With HSE06+D3(BJ), we obtain for a neutral Te vacancy (site 3 of 5) in TiPt4Se5Te5 [P3m1] (45-atom cell) (remark: doubtful) a cell spin magnetic moment of 0.706 μ_B.